First-principles data

triclinic Al3 Ga1 Hf8 S2 (P1) was studied in r2SCAN, where its mean distance from Al to its nearest neighbour equals 2.515 Å.
triclinic Al1 Ga1 Hf4 S1 (P-1) was studied in r2SCAN, where its mean distance from Al to its nearest neighbour equals 2.480 Å.
Al3InNPAs2 (Pmm2) was studied in r2SCAN, where its mean distance from Al to its nearest neighbour equals 2.057 Å.
monoclinic Al5 As3 N1 Sb1 (Cm) was studied in r2SCAN, where its mean distance from Al to its nearest neighbour equals 2.164 Å.